Computed values

Compound & System & Theory & Remark & Adsorption energy for molecular (undissociated) adsorption, negative if favourable [eV] \\
\hline
amorphous Al$_2$O$_3$ surface with an OH density of 7.2 nm⁻² & bis(ethylbenzene)molybdenum adsorbed on a full inhibitor layer of acetic acid (bound by AcOH + OH* → C2H3O2* + H2O; 5.4 per nm²), 1.11 nm² of surface per supercell & rev-vdW-DF2//r2SCAN+rVV10 & not checked against measurements; one patch of a glass that a learned potential made; the reference layer relaxed to a lower form; the slab has a lower form & -0.67 \\
methylated amorphous SiO$_2$ with 2.8 Si-CH$_3$/nm² and 1.4 OH/nm² (model of SiOCH) & RuO4 adsorbed on a full inhibitor layer of methanesulfonic acid (bound by MeSO3H + OH* → CH3SO3* + H2O; 0.7 per nm²), 1.45 nm² of surface per supercell & optB88-vdW//r2SCAN+rVV10 & not checked against measurements; one patch of a glass that a learned potential made; the slab may have a lower form & -0.61 \\
clean (0001) surface of ruthenium & tricarbonyl(trimethylenemethane)ruthenium adsorbed on a full inhibitor layer of 2,2,6,6-tetramethyl-3,5-heptanedione (enol) (bound by Hthd → C11H19O2* + ½ H2; 1.9 per nm²), less one molecule per cell,, 1.57 nm² of surface per supercell & r2SCAN+rVV10 & not checked against measurements & -1.24 \\
clean (110) surface of tungsten & Mo(CO)6 adsorbed on a full inhibitor layer of 1,3-dimethylimidazol-2-ylidene (bound by IMe → C5H7N2* + ½ H2; 3.4 per nm²), less one molecule per cell,, 1.48 nm² of surface per supercell & optB88-vdW//r2SCAN+rVV10 & not checked against measurements; the adsorbed molecule has taken so much charge that it has all but reacted & -3.54 \\
amorphous Si3N4 with 4.3 NH2 and 4.3 NH per nm² & tetrakis(dimethylamido)molybdenum adsorbed on a full inhibitor layer of acetylacetone (enol) (bound by Hacac + NH2* → C5H7O2* + NH3; 3.4 per nm²), 1.16 nm² cell & HSE06-D3(BJ)//r2SCAN+rVV10 & not checked against measurements; one patch of a glass that a learned potential made; the slab has a lower form & -0.54 \\
bare Mo(110) & tetrakis(dimethylamido)hafnium adsorbed on a full inhibitor layer of 3-hexyne (bound by hexyne → C6H9* + ½ H2; 3.3 per nm²), less one molecule per cell,, 1.54 nm² cell & rev-vdW-DF2//r2SCAN+rVV10 & not checked against measurements & -0.72 \\
clean (100)-oriented TiN surface & (benzene)(1,3-cyclohexadiene)ruthenium adsorbed on a full inhibitor layer of acetic acid (bound by AcOH → C2H3O2* + ½ H2; 5.6 per nm²), 1.78 nm² of surface per supercell & r2SCAN+rVV10 & not checked against measurements & -0.60 \\
clean (111) surface of copper & butyltrihydroxysilane adsorbed, 0.88 nm² of surface per supercell & optB88-vdW//r2SCAN+rVV10 & not checked against measurements; crowded by its periodic images & -0.99 \\